| compound | space group | case | method | remark | net spin moment [μ_B/atom] |
|---|---|---|---|---|---|
| Rb2LiTiCl6 | P-3m1 | (10-10) surface, 18.1 Å film | r2SCAN | - | 0.10 |
| Co3Ni5 | P2/m | - | SCAN+rVV10 | - | 1.13 |
| Tb₂Ni₂Sn | P4/mbm, tetragonal | - | PBEsol+SOC | - | 2.38 |
| ScHfIrCo | F-43m | - | r²SCAN+SOC | - | 0.26 |
| NdOBr | P4/nmm | - | r²SCAN+D3(BJ) | - | 1.00 |
| CrCoP | Pnma | (010) surface, 3.5 Å film | r2SCAN | - | 1.22 |
| CrBr₂ | P4₂/mnm, tetragonal | (001)-oriented surface, 9.4 Å thick layer | TM | - | 1.33 |
| TiCr3Te8 | R-3m | sheet, 2 layers | r²SCAN+rVV10 | - | 0.67 |
| rock salt PuSb | - | (001)-oriented surface, 12.3 Å thick layer | r2SCAN | - | 2.50 |
| SrMnSi | - | slab cut parallel to the (100) plane, about 10 Å thick, orientation given in the ordered crystal's axes, with barium in place of the outermost strontium | HSE12 | - | 1.13 |
| Mn₃FeBC₃ | Pm, monoclinic | - | r²SCAN+rVV10 | - | 1.14 |
| DyCuOSe | P4/nmm, tetragonal | - | PBEsol | not the ground state | 1.25 |